First-principles data

At the r2SCAN with spin–orbit coupling level, holes in CsYbBr3 (Pm-3m) (remark: The undoped crystal's own electrons and holes change the coefficient by 10 μV/K or more up to 10¹⁸ per cm³ at 300 K, up to 10²⁰ at 600 K and up to 10²¹ at 900 K, and the second set's often at heavier doping and lower temperature too. Those values, of which some even have their sign reversed, hang on the gap, and on giving electrons and holes the same relaxation time. r2SCAN usually makes a gap too narrow. HSE06 gives these bands a gap of 2.36 eV; The holes are so heavy that they may hop rather than move in bands, which the calculation assumes) shows a Seebeck coefficient at 300 K (doping 1e+18 per cm³) of 744 μV/K, a Seebeck coefficient at 300 K (doping 1e+19 per cm³) of 657 μV/K, a Seebeck coefficient at 300 K (doping 1e+20 per cm³) of 460 μV/K and a Seebeck coefficient at 300 K (doping 1e+21 per cm³) of 263 μV/K.
At the DFT (r2SCAN) level, SrScO(AsO₄) (C2/c) (remark: without LO-TO splitting) shows a highest zone-center phonon frequency of 859 cm-1.
According to r2SCAN with spin–orbit coupling, p-type carriers in NaInCr₂O₈·2H₂O (C2/m) has a Seebeck coefficient at 300 K (doping 1e+18 per cm³) of 686 μV/K, a Seebeck coefficient at 300 K (doping 1e+19 per cm³) of 489 μV/K, a Seebeck coefficient at 300 K (doping 1e+20 per cm³) of 296 μV/K and a Seebeck coefficient at 300 K (doping 1e+21 per cm³) of 134 μV/K.
At the DFT (r2SCAN) level, mullite-type Bi₂Al₄O₉ (at T = 300 K) shows a cubic forces at classical thermal displacements percent of harmonic of 13, a four phonon percent of heat carrying phonons scattering of 5 and a tunnelling percent of conductivity of 6.